Calculated properties

hydroxylated monoclinic HfO<sub>2</sub> (-111) facet with 2.3 terminal OH and 2.3 μ-OH groups per nm², surface O atom (bonded to Hf, and to Ti of the adsorbate; accepting an H bond from O; level with the adsorbate-free surface's top heavy atom) beside the adsorbed product of the step O-Ti(OiPr)3* + H2O → O-Ti(OH)(OiPr)2* + iPrOH (earlier: Ti(OiPr)4 binds at O-H and loses OiPr as iPrOH), coverage 0.76 per nm²
functional: PBEsol ΔSCF on r²SCAN+rVV10 geometries
remark: its lab check passed, but had no case like this; the product may have lower forms
core-level O 1s binding energy (from the vacuum level of the adsorbate-free surface, calibrated to one measured line): 535.27 eV
core-level O 1s binding-energy shift (relative to the substrate's own line): -0.08 eV

solid Pt(cod)(C4F9)2 (C4F9 has SMILES F[C-](F)C(F)(F)C(F)(F)C(F)(F)F), molecular crystal, space group P-1, 4 formula units per primitive cell
functional: r²SCAN-D4//rev-vdW-DF2
remark: the same calculation in rev-vdW-DF2 missed its lab check on differences between like compounds
static sublimation energy (no vibrations): 125.1 kJ/mol
sublimation enthalpy at 298 K (estimated as the static energy minus 2RT): 120.1 kJ/mol
D4 dispersion part of the static sublimation energy: 71.8 kJ/mol

ZnTe, chlorine atom occupying a tellurium lattice site paired with a hydrogen interstitial, charge 0, C2v symmetry, atom: the defect's Cl, with 2 Zn and 1 H as neighbours
functional: DFT (r2SCAN)
single-atom (Einstein) wavenumber (stiffest axis, with all other atoms held): 204 cm-1
single-atom (Einstein) wavenumber (middle axis, with all other atoms held): 171 cm-1
single-atom (Einstein) wavenumber (softest axis, with all other atoms held): 79 cm-1

gas-phase dissociative ionization e⁻ + Mg(OH)(dmap) → Mg(OH)⁺ + dmap + 2 e⁻, dmap: 1-dimethylamino-2-propoxo
functional: PBE0-D3(BJ)//ωB97X-D3(BJ)
remark: not checked against measurements
thermochemical threshold energy at 0 K: 12.10 eV

C replacing O, plus added H, near the interface of an amorphous HfO<sub>2</sub> layer on amorphous In<sub>3</sub>GaZn<sub>2</sub>O<sub>8</sub>, 6.4 Å into the amorphous In3GaZn2O8 from interface 2
functional: hybrid DFT (HSE06)
remark: one site in one model; includes a wider rearrangement of the stack; not checked against measurements
binding energy (positive if bound) relative to a free H atom (charge +4 before and after): 0.73 eV

amorphous In-Zn-O with In:Zn = 1:2, Zn atom (bonded to 4 O; 2.85 Å from the defect) at an O vacancy holding one H (charge +1; as H on metal; the missing O was bonded to 2 In and 2 Zn; nearest metals Zn at 1.9 Å, In at 2.0 Å, Zn at 2.3 Å, In at 2.4 Å and Zn at 3.3 Å)
functional: LAK on r²SCAN geometries
remark: such values missed their lab check; a learned potential made the glass
quadrupole coupling C_Q of ⁶⁷Zn: 29.9 MHz

bare (0001) surface of α-Al<sub>2</sub>O<sub>3</sub>, F atom (bonded to Al of the surface; F-surface Al 1.64 Å) of the adsorbed product of the step WF5* → WF4* + F* (earlier: WF6 dissociates at its bond to F), coverage 0.73 per nm²
functional: HSE06 ΔSCF on r²SCAN+rVV10 geometries
remark: its lab check passed, but had no case like this; the product may have lower forms
core-level F 1s binding energy (from the vacuum level of the adsorbate-free surface, calibrated to one measured line): 689.38 eV

amorphous oxide with a metal composition of In:Ga:Zn = 2:1:3, Zn atom (bonded to 4 O at 1.89 to 2.05 Å), defect-free, quenched sample 5
functional: HSE06 on r²SCAN geometries
remark: such values missed their lab check; a learned potential made the glass
quadrupole coupling C_Q of ⁶⁷Zn: 21.7 MHz

BCl<sub>3</sub> adsorbed on bare W-terminated WC(0001), coverage 1.14 per nm², intact
functional: rev-vdW-DF2
remark: at best metastable, as a reacted form is lower in r2SCAN+rVV10
shortest bond from adsorbate Cl to surface W: 2.56 Å

reaction Al(dmap)* → Al* + dmap* on Al-terminated NiAl(100), dmap: 1-dimethylamino-2-propoxide
functional: RPBE//rev-vdW-DF2
remark: DFT didn't follow the whole path
activation barrier from the adsorbed reactant: 1.23 eV

gaseous TaEtCl, name: chloro(ethyl)tantalum
functional: binary-encounter-Bethe (BEB) theory on Hartree-Fock orbitals with an ωB97M-V threshold
remark: not checked against measurements; a ground state's spin is unsure
total electron-impact ionization cross section at 10 eV: 0.782 Å²

unmodified RuAl (110) surface, ordered monolayer of the amine C18H39N (R-NH2 → RNH2*, R = octadecyl), 3.99 molecules per nm², 1 per cell
functional: optB88-vdW on rev-vdW-DF2 geometries
remark: this kind of calculation missed its lab check; r2SCAN+rVV10's magnetism here may be an artefact; such changes were mostly too negative; noisy by about 0.05 eV
change in work function on coating: -2.59 eV

clean Ge(001)-2x1, reaction SiH3Cl(g) → SiH2Cl* + H* (dissociative adsorption; SiH2Cl goes to the Sn atom and H to the Ge atom) at neighbouring atoms of two dimers in one row (bare Ge and bare Sn), 2.56 nm² cell
functional: RPBE//r²SCAN+rVV10
remark: r2SCAN+rVV10 missed its lab check on barriers
activation barrier (from the adsorbed state): 0.50 eV
transition-state energy (relative to the separated reactants): 0.78 eV
reverse barrier: 1.03 eV
overall barrier (largest rise from any state to a later one): 0.78 eV

Ni<sub>2</sub>Si (#62), bromine interstitial, another low site, Br takes a site of Si and pushes that atom out, Br next to 10 Ni and 1 Si, one Si atom moved from its own site to a site of Ni, host Ni displaced off the lattice sites, 0.19 Å from the nearest ideal Si site
functional: r²SCAN+rVV10 on rescaled r²SCAN geometries
remark: not checked against measurements; the whole cell distorts with the interstitial, so it may depend much on the cell's size; the small cell strains the interstitial, raising its energy
relative energy (above r2SCAN's most stable site, which has Br next to 9 Ni and 1 Si, host Si/Ni displaced off the lattice sites; without zero-point energy): 0.06 eV

HfSi<sub>2</sub> (#63), (110)-oriented surface, C49 structure, axes c < a < b, 17.7 Å slab, relaxed in the 1×1 cell, cut between atomic planes 0.70 Å apart, with Si outermost on both sides, on one of the slab's two faces, for the outermost Si atom
functional: DFT (r2SCAN)
remark: r2SCAN probably overstates the clean faces' magnetism; may depend on the slab's thickness; the slab may have begun to change phase, so it may depend on the thickness
outward displacement from the bulk site (the lower of its 2 distinct values): -0.08 Å
outward displacement from the bulk site (the higher of its 2 distinct values): 0.34 Å
lateral displacement from the bulk site (the lower of its 2 distinct values): 0.05 Å
lateral displacement from the bulk site (the higher of its 2 distinct values): 2.44 Å
Bader charge (the lower of its 2 distinct values): -0.65 e
Bader charge (the higher of its 2 distinct values): -0.06 e

clean C54 TiSi<sub>2</sub>(001) surface, surface Si atom (bonded to 2 Si and 4 Ti, and to Si of the adsorbate; 0.1 Å above the adsorbate-free surface's top heavy atom) beside reacted SiMe3F (split into C3H9Si (on Si and Ti) and F (on Ti)), coverage 0.64 per nm²
functional: r²SCAN on r²SCAN+rVV10 geometries
remark: the thin slab distorts; the surface is metastable, as it has a lower form; other products may be lower
Bader charge of Si (ground state): -0.47 e
Bader charge of Si (with the core hole, counting its charge): -1.31 e